Relaxed structures from a DFT study of interstitial Si in MgZn3Se4 (P-43m)

They can include metastable forms and reference structures, such as a clean host or a free molecule. Learned potentials proposed many of the starting structures, and made any amorphous part.

A periodic cell (Mg6Se24SiZn18, charge +1, net moment 1 μB), relaxed in DD-RSH-CAM:
49
Lattice="-5.7376 -5.7376 5.7376 -5.7376 5.7376 5.7376 -5.7376 0 -11.4751" pbc="T T T"
Se -7.155 1.408 -7.334
Zn -8.593 -2.649 -5.877
Zn -8.683 2.665 -5.913
Mg -5.7 0.099 -5.761
Mg -11.383 -5.665 -5.677
Se -7.178 -1.352 -4.297
Se -10.048 1.434 -4.286
Se -12.864 4.287 -4.317
Se -10.056 -3.922 -4.241
Zn -5.593 -2.63 -2.875
Zn -11.575 2.76 -2.891
Zn -8.526 4.623 -2.949
Zn -8.633 0.027 -2.844
Zn -2.692 0.024 -2.841
Zn -5.568 2.646 -2.797
Zn -11.581 -2.616 -2.741
Se -13.058 1.461 -1.459
Se -7.232 -3.92 -1.427
Se -15.751 -1.431 -1.433
Se -4.173 -1.32 -1.416
Se -7.198 1.438 -1.422
Se -10.134 -1.237 -1.349
Se -10.134 4.069 -1.335
Mg -5.728 0.019 0.042
Zn -8.753 -2.633 0.09
Zn -8.574 2.777 0.114
Mg -11.696 0.136 0.205
Se -12.703 -1.994 1.229
Se -9.857 -4.347 1.44
Se -4.271 1.516 1.433
Se -7.141 4.304 1.406
Se -7.2 -1.394 1.505
Se -10.044 1.478 1.565
Si -13.642 1.164 2.165
Zn -2.848 0.012 2.729
Zn -5.731 -2.838 2.847
Zn -8.598 0.032 2.926
Zn -5.715 2.907 2.856
Se -4.304 -1.334 4.173
Se -7.112 -4.222 4.334
Se -10.05 -1.442 4.26
Se -7.182 1.513 4.263
Mg -11.526 0.073 5.638
Zn -8.611 -2.827 5.722
Mg -5.771 0.02 5.707
Zn -8.572 2.9 5.72
Se -10.068 1.512 7.117
Se -7.26 -1.373 7.178
Zn -8.712 0.045 8.555

A periodic cell (Mg6Se24SiZn18), relaxed in DD-RSH-CAM:
49
Lattice="-5.7376 -5.7376 5.7376 -5.7376 5.7376 5.7376 -5.7376 0 -11.4751" pbc="T T T"
Se -7.126 1.409 -7.352
Zn -8.541 -2.634 -5.874
Zn -8.635 2.66 -5.893
Mg -5.674 0.075 -5.781
Mg -11.328 -5.619 -5.658
Se -10.057 -3.808 -4.311
Se -7.181 -1.296 -4.29
Se -10.046 1.402 -4.311
Se -12.829 4.294 -4.337
Zn -5.598 -2.616 -2.916
Zn -2.658 0.037 -2.867
Zn -11.592 2.702 -2.924
Zn -8.666 0.012 -2.807
Zn -5.589 2.636 -2.846
Zn -8.689 4.693 -2.793
Zn -11.549 -2.593 -2.743
Se -4.135 -1.309 -1.452
Se -13.101 1.443 -1.509
Se -7.177 -3.82 -1.436
Se -15.747 -1.447 -1.427
Se -7.172 1.405 -1.417
Se -10.199 -1.176 -1.287
Se -10.244 3.878 -1.22
Mg -5.699 -0.009 0.036
Zn -8.756 -2.614 0.052
Zn -8.536 2.719 0.141
Mg -11.845 0.217 0.348
Se -12.77 -2 1.298
Se -9.832 -4.348 1.417
Se -4.258 1.519 1.42
Se -7.113 4.307 1.384
Se -7.198 -1.393 1.505
Se -10.001 1.461 1.605
Si -13.719 1.025 2.225
Zn -2.812 0.025 2.704
Zn -5.706 -2.825 2.83
Zn -5.702 2.911 2.852
Zn -8.591 0.009 2.953
Se -4.263 -1.326 4.135
Se -7.083 -4.212 4.32
Se -10.064 -1.464 4.256
Se -7.162 1.509 4.263
Mg -11.554 0.116 5.578
Zn -8.605 -2.825 5.702
Mg -5.751 -0.013 5.684
Zn -8.554 2.917 5.703
Se -10.063 1.517 7.082
Se -7.265 -1.374 7.163
Zn -8.742 0.026 8.531

A periodic cell (Mg6Se24SiZn18, charge -1, net moment 1 μB), relaxed in DD-RSH-CAM:
49
Lattice="-5.7376 -5.7376 5.7376 -5.7376 5.7376 5.7376 -5.7376 0 -11.4751" pbc="T T T"
Se -7.245 1.454 -7.131
Zn -8.726 -2.517 -5.959
Mg -5.753 0.018 -5.691
Zn -8.627 2.889 -5.669
Si -10.387 -3.47 -4.591
Se -4.169 1.354 -4.269
Se -10.033 1.454 -4.253
Se -7.217 -1.404 -4.242
Zn -5.801 -2.863 -2.859
Zn -11.476 2.89 -2.893
Zn -2.787 -0.058 -2.84
Zn -8.672 -0.026 -2.803
Zn -11.58 -2.777 -2.707
Zn -5.555 2.624 -2.723
Se -4.285 -1.472 -1.468
Se -12.998 1.613 -1.488
Se -7.229 -4.272 -1.391
Se -7.216 1.388 -1.374
Se -10.148 -1.307 -1.294
Se -10.064 4.152 -1.288
Zn -8.702 -2.817 -0.004
Mg -5.727 -0.058 0.03
Mg -17.139 -0.014 -0.046
Mg -11.795 0.07 0.135
Zn -8.643 2.747 0.117
Se -14.911 0.346 1.137
Se -4.247 1.523 1.302
Se -7.177 4.224 1.447
Se -7.264 -1.445 1.453
Se -10.127 1.405 1.524
Se -12.709 -1.788 1.597
Zn -2.782 0.161 2.692
Zn -5.705 2.798 2.811
Zn -5.767 -2.806 2.855
Zn -8.653 0 2.888
Zn -14.085 -0.422 3.212
Se -4.344 -1.158 3.985
Se -4.281 4.198 4.187
Se -7.164 -4.266 4.267
Se -10.013 -1.46 4.319
Se -7.217 1.467 4.256
Zn -8.497 -2.77 5.737
Mg -5.739 0.017 5.726
Zn -8.594 2.884 5.728
Mg -11.473 0.015 5.774
Se -7.16 4.311 7.137
Se -7.258 -1.295 7.241
Se -10.056 1.532 7.188
Zn -8.676 0.109 8.645

A periodic cell (Mg6Se24SiZn18, charge -2), relaxed in DD-RSH-CAM:
49
Lattice="-5.7376 -5.7376 5.7376 -5.7376 5.7376 5.7376 -5.7376 0 -11.4751" pbc="T T T"
Se -7.257 -1.125 -9.879
Se -7.426 1.708 -7.157
Zn -9.029 3.188 -5.803
Zn -8.693 -2.784 -5.65
Mg -6.137 0.186 -5.582
Se -9.437 0.36 -4.575
Si -10.791 2.235 -4.518
Se -10.102 -4.217 -4.236
Se -4.429 1.47 -4.199
Se -7.043 -1.68 -4.135
Zn -11.604 -2.823 -2.879
Zn -5.889 2.915 -2.869
Zn -2.986 -0.011 -2.836
Zn -8.479 -0.355 -2.549
Zn -11.526 3.172 -2.534
Se -7.197 -4.277 -1.441
Se -13.053 1.541 -1.388
Se -7.292 1.486 -1.41
Se -10.158 -1.564 -1.285
Se -4.118 -1.516 -1.348
Se -10.113 4.588 -1.168
Mg -5.693 -0.022 -0.112
Mg -11.637 0.026 0.028
Zn -8.697 2.958 0.02
Zn -8.683 -2.999 0.054
Se -7.184 -1.522 1.318
Se -4.352 1.565 1.34
Se -10.043 1.415 1.387
Se -7.25 4.407 1.383
Se -13.101 -1.409 1.492
Zn -5.645 -2.923 2.671
Zn -8.632 -0.097 2.682
Zn -5.793 2.975 2.74
Zn -14.445 0.055 2.935
Zn -3.047 0.193 2.92
Zn -11.25 2.814 3.021
Se -7.21 1.39 3.946
Se -7.2 -4.211 4.144
Se -4.332 -1.527 4.15
Se -10.059 -1.442 4.193
Zn -8.603 -2.839 5.633
Mg -5.809 -0.004 5.555
Mg -5.801 -5.656 5.708
Mg -11.399 0.053 5.718
Zn -7.451 2.377 6.248
Se -9.828 1.616 6.917
Se -7.244 -1.412 7.108
Zn -8.59 0.186 8.445
Se -10.147 -1.147 9.724

A periodic cell (Mg6Se24SiZn18, charge +3, atomic moments summing to 0.6 μB), relaxed in r2SCAN:
49
Lattice="-5.7376 -5.7376 5.7376 -5.7376 5.7376 5.7376 -5.7376 0 -11.4751" pbc="T T T"
Zn -8.781 -0.082 -8.425
Se -7.146 1.411 -7.276
Se -9.883 4.11 -7.284
Se -10.044 -1.588 -7.159
Zn -8.534 -2.93 -5.78
Mg -5.689 -0.073 -5.702
Zn -8.519 2.763 -5.681
Se -10.111 -4.391 -4.366
Se -7.235 -1.515 -4.288
Se -9.984 1.416 -4.305
Zn -2.894 -0.082 -2.891
Zn -8.541 0.019 -2.878
Zn -5.757 2.834 -2.917
Zn -11.354 2.863 -2.899
Zn -11.303 -2.724 -2.717
Se -12.906 1.479 -1.562
Se -7.252 -4.276 -1.539
Se -4.278 -1.49 -1.488
Se -7.164 1.469 -1.47
Se -9.98 4.246 -1.477
Se -9.898 -1.411 -1.4
Zn -8.563 -2.928 0.029
Mg -5.756 -0.063 -0.025
Mg -11.46 0.04 -0.013
Zn -8.568 2.859 -0.006
Se -12.923 -1.483 1.404
Se -4.216 1.44 1.443
Se -9.981 1.487 1.439
Se -9.984 -4.297 1.484
Se -7.19 -1.513 1.502
Se -7.16 4.284 1.455
Zn -5.709 -2.916 2.819
Zn -8.59 0.028 2.803
Zn -11.472 2.841 2.837
Zn -5.802 2.815 2.815
Zn -14.312 -0.107 2.872
Se -10.099 -1.367 4.146
Se -7.168 1.426 4.254
Se -7.196 -4.313 4.372
Zn -8.797 -2.692 5.55
Zn -8.591 2.865 5.621
Mg -5.728 -0.03 5.724
Mg -11.499 0.064 5.709
Se -7.037 4.398 7.031
Mg -7.217 -4.269 7.169
Se -7.198 -1.556 7.19
Se -9.939 1.479 7.175
Zn -8.573 0.026 8.566
Si -11.266 -0.162 11.232

A periodic cell (Mg6Se24SiZn18, charge +3, atomic moments summing to 0.6 μB), relaxed in r2SCAN:
49
Lattice="-5.7376 -5.7376 5.7376 -5.7376 5.7376 5.7376 -5.7376 0 -11.4751" pbc="T T T"
Se -9.988 -1.496 -7.199
Se -7.232 1.427 -7.168
Se -10.01 4.272 -7.15
Zn -8.65 2.821 -5.78
Zn -8.675 -2.919 -5.729
Mg -5.757 -0.027 -5.725
Se -7.176 -1.592 -4.322
Se -10.024 -4.26 -4.192
Se -10.045 1.44 -4.22
Se -4.316 1.423 -4.247
Zn -8.436 -0.085 -3.055
Zn -11.66 3.056 -3.067
Zn -11.586 -2.885 -2.844
Zn -2.892 0.015 -2.81
Zn -5.66 2.785 -2.764
Se -4.305 -1.527 -1.516
Se -12.842 1.434 -1.458
Mg -10.047 1.468 -1.485
Se -10.027 4.184 -1.459
Se -7.288 -4.268 -1.412
Se -7.278 1.414 -1.428
Se -10.18 -1.342 -1.3
Mg -5.715 -0.074 0.029
Zn -8.636 -2.873 0.123
Si -11.717 -0.16 0.206
Zn -8.455 3.008 0.162
Se -1.595 -1.378 1.357
Se -10.106 1.341 1.367
Se -7.203 -1.494 1.488
Se -4.315 1.47 1.47
Se -13.005 -1.618 1.606
Se -7.154 4.325 1.579
Zn -5.736 -2.897 2.896
Zn -8.582 -0.103 2.902
Zn -14.375 0.029 2.915
Zn -2.931 0.025 2.872
Zn -11.543 2.803 2.927
Zn -5.715 2.835 2.923
Se -7.239 1.442 4.249
Se -7.236 -4.252 4.282
Se -10.045 -1.466 4.31
Mg -5.745 -5.682 5.736
Mg -5.784 -0.056 5.706
Zn -8.663 2.811 5.699
Zn -8.628 -2.889 5.755
Mg -11.471 0.039 5.78
Se -7.219 -1.491 7.215
Se -9.975 1.459 7.26
Zn -8.625 -0.084 8.586

A periodic cell (Mg6Se24SiZn18, charge +1, atomic moments summing to 0.5 μB), relaxed in r2SCAN:
49
Lattice="-5.7376 -5.7376 5.7376 -5.7376 5.7376 5.7376 -5.7376 0 -11.4751" pbc="T T T"
Se -7.204 -1.432 -9.956
Se -7.253 1.437 -7.16
Zn -8.82 -2.894 -5.869
Mg -5.835 -0.051 -5.666
Mg -11.484 -0.005 -5.702
Zn -8.636 2.865 -5.727
Se -4.316 1.426 -4.259
Se -10.108 -4.27 -4.243
Se -7.586 -1.384 -4.245
Se -10.085 1.517 -4.243
Zn -2.771 0.082 -2.904
Zn -11.55 -2.866 -2.816
Zn -11.561 2.853 -2.836
Zn -8.849 0.108 -2.7
Se -7.15 1.451 -1.557
Se -13.047 1.476 -1.48
Se -7.534 -4.269 -1.416
Se -10.242 -1.367 -1.356
Se -4.058 -1.384 -1.383
Se -10.115 4.182 -1.355
Zn -8.406 2.935 -0.115
Mg -5.785 -0.028 -0.03
Mg -0.041 -0.014 -0.017
Zn -8.843 -2.747 0.06
Mg -11.634 0.219 0.221
Se -9.472 1.213 1.265
Se -7.148 -1.608 1.404
Se -4.306 1.46 1.418
Se -7.145 4.341 1.423
Se -13.022 -1.479 1.527
Si -12.63 2.193 2.155
Zn -11.464 -2.855 2.823
Zn -5.698 -2.939 2.825
Zn -10.388 2.755 2.773
Zn -5.715 2.883 2.836
Zn -8.356 -0.174 2.948
Zn -14.57 -0.141 2.871
Zn -2.911 0.036 2.853
Se -10.005 -1.448 4.223
Se -4.364 -1.421 4.189
Se -7.191 -4.223 4.272
Se -7.145 1.479 4.274
Se -4.291 4.263 4.275
Mg -11.473 0.075 5.635
Zn -8.642 -2.857 5.728
Zn -8.489 2.833 5.818
Se -7.231 -1.486 7.202
Se -9.98 1.442 7.153
Zn -8.637 -0.049 8.589

A periodic cell (Mg6Se24SiZn18, charge -1, atomic moments summing to 0.4 μB), relaxed in r2SCAN with forces of up to 0.13 eV/Å left:
49
Lattice="-5.7376 -5.7376 5.7376 -5.7376 5.7376 5.7376 -5.7376 0 -11.4751" pbc="T T T"
Se -9.881 -1.486 -7.244
Se -7.277 1.438 -7.117
Zn -8.277 -2.974 -5.911
Mg -5.714 -0.016 -5.756
Mg -11.437 -0.221 -5.662
Zn -8.603 2.911 -5.696
Se -11.126 -3.425 -4.622
Se -7.142 -1.451 -4.25
Se -9.946 1.403 -4.345
Se -12.899 4.276 -4.309
Zn -11.313 2.914 -3.036
Zn -2.861 -0.057 -2.926
Zn -8.601 -0.027 -2.876
Zn -5.675 2.782 -2.857
Zn -5.744 -2.878 -2.829
Zn -11.856 -2.573 -2.573
Se -12.674 1.447 -1.713
Se -4.232 -1.493 -1.454
Se -7.185 1.422 -1.458
Se -7.142 -4.284 -1.377
Se -10.007 -1.449 -1.416
Se -9.963 4.192 -1.413
Zn -8.585 -2.881 0.017
Mg -11.495 0.018 0.039
Mg -5.711 -0.03 0.001
Zn -8.588 2.789 0.039
Si -14.947 1.094 1.139
Se -9.974 -4.316 1.435
Se -12.828 -1.58 1.503
Se -7.227 -1.425 1.48
Se -4.251 1.446 1.452
Se -10.013 1.451 1.522
Se -7.161 4.192 1.479
Zn -2.835 0 2.824
Zn -5.758 -2.788 2.902
Zn -8.604 0.003 2.923
Zn -5.704 2.801 2.914
Zn -14.289 -0.093 2.982
Se -7.282 -4.264 4.159
Se -10.016 -1.493 4.273
Se -7.134 1.377 4.335
Se -4.304 4.276 4.297
Mg -5.78 -5.664 5.709
Zn -8.594 -2.871 5.749
Zn -8.551 2.831 5.736
Mg -11.429 -0.037 5.801
Se -10.074 1.571 7.21
Se -7.528 -1.231 7.268
Zn -8.762 0.198 8.714
